Simulation summary

compound; space group; method; remark; result
Ti3In2; R-3m; r2SCAN; doubtful; "crystal density 6.546 g/cc; mean NN distance 2.870 angstrom; cell length a 4.681 angstrom; lattice parameter c 14.96 angstrom; mean distance between the indium site and the 14 closest atoms 3.106 angstrom"
hexagonal BCr2Zn; P63/mmc; r2SCAN; -; "crystal density 6.636 g/cc; mean NN distance 2.150 angstrom; cell length a 2.869 angstrom; lattice parameter c 12.65 angstrom; mean distance between the zinc site and the 12 closest atoms 2.761 angstrom"